DFT results

Calculations on Bi3Al3KCs2H3 (R3, no. 146) with SevenNet-l3i5 (machine-learned potential) yield a transverse sound velocity v_t of the polycrystalline aggregate of 1.227 km/s and a Debye temperature derived from elastic moduli of 130.8 K.